First-principles data

r2SCAN+SOC gives AlAsIn2N2 (Imm2) an electronic DOS in a window of about ±0.2 eV centered on the Fermi energy of 0.032 states/eV per atom.